{"formula": "OH-terminated amorphous SiO2 (4.1 OH nm⁻²)", "case": "WF6 adsorbed on a full inhibitor layer of (dimethylamino)trimethylsilane (bound by SiMe3(NMe2) + H* → SiC3H9* + C2H7N; 2.8 per nm²), less one molecule per cell,, in-plane cell area 1.45 nm², pressure of the gas 10 Pa", "xc": "transition-state theory on ωB97M-V//r²SCAN+rVV10", "remark": "not checked against measurements; one patch of a glass that a learned potential made; the slab has a lower form; with estimated vibrations", "log10(θ) at adsorption-desorption equilibrium for the intact molecule, 400 °C, reactions ignored": -9.6}